tetragonal Ag1 Nb1 Zn2 (P4/mmm, #123), at the lattice parameters of NbAu2Ag by hybrid DFT (HSE06) => calculated bandgap energy 0.00 eV
cubic Cu1 Sb1 Sn1 (F-43m, #216) by DFT (PBEsol) => formation energy per atom 0.03 eV per atom
trigonal As1 Ga3 Sb2 (P3m1, #156), 6 GPa by DFT (r2SCAN) => volume per atom 24.6 Å^3/atom
orthorhombic Cd1 Pb3 Se6 Sn2 (Amm2, #38) by rSCAN (remark: doubtful: it includes the strain energy of another functional's geometry) => formation energy per atom -0.56 eV per atom
monoclinic As3 Mg1 P1 (Pc, #7) by DFT (r2SCAN) => electron effective mass m* 0.34 mₑ
Rh2In3 (P-3m1), at 8 GPa by hybrid DFT (HSE06) => volume per atom 18.1 Å^3/atom
Si2GeSn (Cm), -1.5% uniaxial strain along [010], other dimensions held by DFT (r2SCAN) => min. optical phonon freq. at Γ (imag. as negative) 25.77 cm⁻¹
tetragonal Ca1 Ga4 (I4/mmm, #139) by r2SCAN+D3(BJ) => volume per atom 19.7 Å^3/atom